Calculated properties

crystal  case  method  remark  result
(10$\bar{1}$3)[1$\bar{2}$10] symmetric tilt grain boundary of hcp Os  -  PBEsol+SOC + Landauer transport  the same calculation in r2SCAN missed its lab check  RA 0.457 fΩ m²; 1 − T̄ (T̄ = mean electron transmission probability) 39.4 %; area-normalised Landauer conductance, G/A 0.8621 ×10¹⁵ S/m²
CsCl-type NiAl(110) / C11b MoSi2(110) junction  bottom-to-top order, 8:5 surface-cell match, maximum strain 1.7%, 24° twist between close-packed rows of successive crystals  r2SCAN + Landauer transport  this method missed its lab check on sharp joins of pure metals; an idealized interface; sensitive to the cell, as the crystal has few channels  RA 9.98 fΩ m²; mean electron reflectivity (incidence from the lower NiAl) 93.5 %; ⟨R⟩ from the top MoSi$_2$ side 41.0 %; area-normalised Landauer conductance, G/A 0.06744 ×10¹⁵ S/m²